When the reaction O-H* + Hf(OiPr)4 → O-Hf(OiPr)3* + iPrOH (Hf(OiPr)4 = tetraisopropoxohafnium) on Cu2O(100) model of the Cu native oxide, with 5.6 bridging OH sites per nm² (1.43 nm² periodic slab model) is calculated with rev-vdW-DF2//r2SCAN+rVV10 (remark: not checked against measurements), the ΔE, separated reactants → adsorbed products is -1.53 eV, the reaction energy from the separated reactants to the separated products is -0.89 eV and the energy of desorption of the volatile product is 0.63 eV.

We ran RPBE//rev-vdW-DF2 on the reaction Al(CH3)ClF* → Al(CH3)F* + Cl* on Al-terminated RuAl(100) (remark: this method puts whole depositions too far uphill) and found that its ΔE_rxn (species adsorbed separately) is 0.42 eV.

We ran rev-vdW-DF2 on CH3C(O)CC(CH3)O(ads) → CH3CCC(CH3)O(ads) + O(ads) on the Mo(110) surface (remark: not checked against measurements) and found that its ΔE_rxn (species adsorbed separately) is -1.70 eV.

We ran rev-vdW-DF2//r2SCAN+rVV10 on the etch step *Al + *Cl → AlCl(g) (the Al is an adatom, and takes Cl from the terrace) on Al(111) + 0.9 Cl nm⁻² (terrace) (in-plane supercell area: 1.10 nm2) (remark: not checked against measurements) and found that its reaction energy to the separated products is 1.04 eV, its ΔE_rxn before desorption of the products is -0.04 eV, its E_des(product) is 1.07 eV, its reaction energy with the product kept adsorbed in its lowest-energy geometry found is -0.34 eV and its E_des (from the most stable adsorbed form found) is 1.38 eV.

We ran RPBE//rev-vdW-DF2 on the reaction Rh(hfac)* → Rh* + hfac* on Rh(211) (hfac: hexafluoroacetylacetonate) (remark: this method puts whole depositions too far uphill) and found that its ΔE_rxn (species adsorbed separately) is 0.44 eV.

We ran rev-vdW-DF2 on *CHCC → *CH + *C2 on the Al-terminated (110) facet of Al3Ti (remark: not checked against measurements) and found that its ΔE_rxn (species adsorbed separately) is 0.71 eV.

We ran optB88-vdW//rev-vdW-DF2 on the reaction BHCl* → BCl* + H* on Ni(111) (remark: not checked against measurements) and found that its ΔE_rxn (species adsorbed separately) is -0.40 eV.

We ran RPBE//rev-vdW-DF2 on the reaction RuCp2* + H* → Ru(Cp)* + CpH* on Ru(10-11) (remark: this method puts whole depositions too far uphill) and found that its ΔE_rxn (species adsorbed separately) is -1.79 eV.